Computed values

## NbSi2 (space group #180), P_i, P absorbed from P2 gas into its preferred site, coordinated to 4 Si and 4 Nb
RPBE on rescaled r2SCAN geometries results
remark: not checked against measurements
solution energy without ZPE correction: 2.38 eV
ZPE-corrected solution energy (ZPE from r2SCAN): 2.42 eV

## HfO2 (space group #29), Zr_Hf–V_O pair, charge +1, spin 1/2, on the O site with 3 Hf at a mean 2.10 Å, about C1 symmetry, nucleus: Hf with 6 O at 2.03 to 2.18 Å, 3.88 Å from the atom with the most spin
r2SCAN on HSE06 geometries results
remark: the electron may be partly the host's own
N↑ − N↓ in the atom's Voronoi cell: 0.181 electrons

## bare rutile TiO2(110), ordered monolayer of the alcohol C10H5F17O (R-OH → RO* + H*, R = 1H,1H,2H,2H-perfluorodecyl, H* on a surface anion), 2.61 molecules per nm², 1 per cell
rev-vdW-DF2 results
remark: not checked against measurements; sensitive to the slab's thickness
average reaction energy per adsorbate (uncoated surface and gas as reference, negative = favourable): -1.78 eV
area-normalized reaction energy with respect to the uncoated substrate and the vapor (negative values favorable): -4.7 eV/nm²

## H2O2 on bare C-type (bixbyite) Y2O3(111), molecular adsorption, coverage 0.52 nm⁻²
rev-vdW-DF2//r2SCAN+rVV10 results
remark: at best metastable, as a reacted form is lower in r2SCAN+rVV10
E_slab+ads − E_slab − E_ads,free: -1.25 eV

## neutral complex [In(C2H3O2)3(H2O)3] in water, octahedral, singlet, ligand bound by 3 carboxyl O; ligand, in any protonation state: acetate
ωB97M-V/SMD//B3LYP-D4 with 12 explicit outer waters results
combined IAO charge of all outer-sphere H2O molecules: -0.02 e

## H3PO4 attack on an Al(OH)2(H2O)-OAl(OH)2(H2O) cluster representing Al2O3 with Al–O bond rupture in aqueous medium, pathway with the entering group first bound to the metal, at 1 M etchant with 3 more explicit waters
ωB97M-V/C-PCM//B3LYP-D4 results
remark: this method missed its lab check; the metal has fewer neighbors than in many solids, so may react far more easily than its film; the metal may hold too few waters; ωB97M-V's barriers on metals are below measured ones; forms with a further bridge, which can be much lower, were left out
ΔG‡ at 25 °C (maximum rise in G from the reactants or any prior minimum): 56.0 kJ mol⁻¹
common logarithm of the transition-state theory (TST) rate per bond per second in 1 molar etchant at 25 °C: 3.0

## polar Pca2₁ phase of ZrO2 with 9.38 cat.% La and 9.38 cat.% V, zero stress, single Zr26La3V3O64 SQS, single domain, axis 1 ∥ long axis, axis 3 ∥ P (fluorite reference)
r2SCAN+rVV10 results
remark: not checked against measurements; the polar phase is strongly distorted
piezoelectric strain coefficient d33,f of a laterally clamped film, along c: -6.93 pm/V

## formation of [Sn(C6H4O2)2]²⁻ from [Sn(C6H4O2)(H2O)2] and C6H4O2²⁻ with release of 2 H2O in aqueous solution, ligand, in any protonation state: catecholate
PBE0-D3(BJ)/SMD//B3LYP-D4 with 12 explicit outer waters results
remark: the same calculation in ωB97M-V/SMD missed its lab check; the method's mean absolute error on like measurements is 3.3 log units
log₁₀ K_bind (25 °C): 9.0

## A-type La2O3, Al_La–V_O pair, charge +2, on the O site with 6 La at 2.73 Å and the O site with 4 La at 2.37 to 2.45 Å, atom: Al with 4 O at 1.80 to 1.82 Å, part of the defect
HSE06 ΔSCF on r2SCAN geometries results
remark: such values missed their lab check, which had only other elements
Al 2p BE shift referenced to the aluminum-on-lanthanum defect with charge 0: 0.10 eV

## F-for-O substitution in amorphous Ga-Zn oxide with 1 Ga to every 2 Zn, O site, first coordination shell in the undefected structure: 2 Ga (1.86, 1.88 Å) + 1 Zn (1.96 Å)
HISS results
remark: a learned potential made the glass; not checked against measurements; one site in one model
Fermi level, counted upwards from the conduction band minimum, at which the ion takes two electrons and parts into a neutral O vacancy and a distant ion (charge +1): -0.12 eV

## reaction Ti(N(CH3)2)2Cl2* → Ti(N(CH3)2)2Cl* + Cl* on Al-terminated γ-TiAl(110) precovered with 3.7 CH3CH(CH2)CH3 per nm², in-plane cell area 1.37 nm²
harmonic transition-state theory on r2SCAN+rVV10//rev-vdW-DF2 results
remark: the same calculation in rev-vdW-DF2 missed its lab check on clean surfaces' barriers; the surface itself rearranges; the energy of spin polarization is rev-vdW-DF2's; the layer rearranges into a higher form than its reference, and a lower one may exist; may include a further rebuilding of the surface; getting through the layer probably has a higher barrier; the slab's lower magnetic state isn't used; may be too fast, as any rise to the separated fragments isn't counted
200 °C forward rate constant, log10(k/s⁻¹): -10.3
300 °C forward rate constant, log10(k/s⁻¹): -7.1
400 °C forward rate constant, log10(k/s⁻¹): -4.8
log10(reaction probability per collision from the gas) at 300 °C, site blocking by the layer ignored: -20.4

## 6-cation-layer rutile (P42/mnm) SnO2(110) slab in vacuum, p(2×1), clean surfaces, 1 substitutional Zn at Sn sites with 1 O vacancy per 43 Å² cell, dopants in the surface cation layer
one-shot HSE06 on r2SCAN+rVV10 orbitals and geometries results
remark: the same calculation in r2SCAN+rVV10 missed its lab check
segregation energy relative to the film midplane, with E_seg < 0 meaning segregation is favourable: -1.878 eV per Zn

## θ-Al2O3 (space group C2/m), Ga on Al's site next to a vacancy of O, charge +1, spin 1/2, on the Al site with 4 O at a mean 1.77 Å and the O site with 3 Al at a mean 1.83 Å, about Cs symmetry, nucleus: O with 3 Al at 1.75 to 1.89 Å, 3.12 Å from the atom with the most spin, mean of 2 alike
DD-PBE0 on HSE06 geometries results
remark: this charge is never the stable one
isotropic hyperfine parameter a for ¹⁷O: -9.64 MHz
¹⁷O dipolar hyperfine coupling T (A∥ = a_iso + 2T): -2.58 MHz
e²qQ/h for ¹⁷O: 2.73 MHz
N↑ − N↓ in the atom's Voronoi cell: 0.024 electrons

## amorphous In-Ga-Zn oxide (In:Ga:Zn = 3:2:1), O atom (bonded to 2 In and 1 Ga; 2.98 Å from the defect) at an O vacancy (charge 0; the missing O was bonded to 1 In, 1 Ga and 1 Zn; nearest metals Zn at 1.5 Å, Ga at 1.7 Å, In at 2.5 Å, In at 3.1 Å and Ga at 3.4 Å)
LAK on r2SCAN geometries results
remark: such values missed their lab check; a learned potential made the glass
NQCC C_Q for ¹⁷O: 4.50 MHz

## interstitial O near the interface of amorphous La2O3 on amorphous SiO2, 4.4 Å into the amorphous La2O3 from interface 1, bonded to 2 La + 1 Si at charge +2, bonded to 2 La + 1 Si at charge -2
HSE06 results
remark: one site in one model; includes a wider rearrangement of the stack; the defect moves or rebonds away from this site; its depth differs with its charge; this method missed its lab check; includes rebonding
1D configuration coordinate offset ΔQ, charge states 0/-2: 19.5 amu^½ Å

## transition state for conversion of WCl6 and HBr into WBrCl5 and HCl by homogeneous vapor-phase protonolysis, S = 0 pathway
ωB97X-D3(BJ) results
H-Cl distance (forming bond): 1.69 Å
MBO of the forming H–Cl bond: 0.30

## N2H4* → NH2NH* + H* on Mo(321) already carrying 3.0 × 10¹⁴ (CH3)3CN/cm², in-plane cell area 1.67 nm²
harmonic transition-state theory on r2SCAN+rVV10//rev-vdW-DF2 results
remark: the same calculation in rev-vdW-DF2 missed its lab check on clean surfaces' barriers; the layer rearranges into a lower form than its reference; the layer has a lower arrangement that the search missed; the search may have missed a lower arrangement of the layer
log10 of the site-normalized backward rate constant in s⁻¹ at unit coverages, 300 °C: -1.2

## NH2/H-terminated Si(100)-(2×1) (one of each per dimer, all NH2 on the same side of the dimer row), band of the Si-N stretch of NH bonded to Hf and Si (one mode per cell) at the reacting site after the step N-H* + HfCl4 → N-HfCl3* + HCl, in-plane cell area of 1.2 nm²
r2SCAN+rVV10 results
remark: the product may have lower forms
contribution of the assigned motion to the band: 73 %

## V_O+H near the interface of the HfO2/SiO2/Si(001) stack (model 2), 0.8 Å deep in a-SiO2 from interface 1 (top (001) surface of Si)
HISS results
remark: one site in one model; the passivant doesn't stay bonded at the defect; its depth differs with its charge; the same calculation in HSE06 missed its lab check
Fermi energy relative to the Si VBM at which charge states +1 and -1 are equally stable: 0.80 eV

## bare TiN(100), surface Ti atom (bonded to 5 N and H; 0.1 Å below the adsorbate-free surface's top heavy atom) beside the adsorbed product of the step SiH2(NEt2)2 → SiH2(NEt2)* + NEt2*, coverage 0.86 per nm²
PBEsol ΔSCF on r2SCAN+rVV10 geometries results
remark: its lab check passed, but had no case like this; the program warned about the relaxation's electronic state; its calibration, in a metal, may not carry over; the product may have lower forms
Ti 2p3/2 core-level binding energy relative to EF (calibrated against one experimental peak): 454.63 eV

## the reaction IrH(PF3)4* → IrH(PF3)3* + PF3* on Ir(111) precovered with 5.0 P per nm², 1.61 nm² cell
harmonic transition-state theory on r2SCAN+rVV10//rev-vdW-DF2 results
remark: the same calculation in rev-vdW-DF2 missed its lab check on clean surfaces' barriers
200 °C forward rate constant, log10(k/s⁻¹): 4.5
300 °C forward rate constant, log10(k/s⁻¹): 6.0
400 °C forward rate constant, log10(k/s⁻¹): 7.0
log10 of the reaction probability per gas-surface collision at 300 °C: -5.9

## amorphous InGaZnO4 quenched at 3 K/ps, O atom (bonded to 1 In, 1 Ga and 1 Zn; 3.75 Å from the defect) at interstitial H (charge +1; as a hydroxyl; nearest metals Zn at 2.3 Å, Zn at 2.4 Å, Zn at 2.5 Å, Ga at 2.6 Å and In at 2.9 Å)
r2SCAN results
remark: not checked against measurements; a learned potential made the glass; includes a lasting rearrangement of the glass; without the cell's charged background, about 0.2 eV higher per unit of positive charge; with the core hole its sign may differ
O 1s XPS binding energy shift (initial-state approximation) referenced to the mean of all O sites in the defect-free film: 0.30 eV
O 1s BE shift (initial state only, same atom, defective minus pristine): -0.01 eV

## gaseous TaO(OH), name: hydroxooxotantalum
ωB97M-V//ωB97X-D3(BJ) results
remark: not checked against measurements; spin-contaminated; lacks much of the ion's spin-orbit lowering
EA (adiabatic): 1.20 eV

## bare Pt(111) surface, Si atom (in H3NSi3; bonded to H and N, and to 3 Pt of the surface; one of 3 alike) of reacted trisilylamine (split into H3NSi3 (on Pt) and 6 × H (on Pt)), adsorption density 0.94 nm⁻²
r2SCAN+rVV10 results
remark: other products may be lower
Si–H bond length: 1.48 Å
Si–N bond length: 1.80 Å
closest Si–Pt contact distance to the surface: 2.30 Å
maximum bond length r_max(Si–Pt_surf): 2.70 Å
z coordinate relative to the highest non-hydrogen atom of the slab without adsorbate: 1.9 Å